Calculated properties

crystal & system & theory & energy of the slab's highest occupied state with respect to vacuum prior to reaction [eV] & slab LUMO energy relative to vacuum before the reaction step [eV] & Δμ$_{z}$ per cell at the TS relative to the surface before reaction (z along the outward normal) [e Å] & Hirshfeld partial charge of the reacting H at the TS [e] \\
\hline
low-cristobalite SiO$_{2}$(101) carrying 4.9 single (Q³) SiOH groups per 100 Å² & reaction O-H* + Ti(C5Me5)(OMe)3 → O-Ti(OMe)3* + C5Me5H (first ligand exchange), in-plane supercell area of 1.63 nm² & r2SCAN+rVV10 & -8.31 & -1.60 & 1.06 & 0.04 \\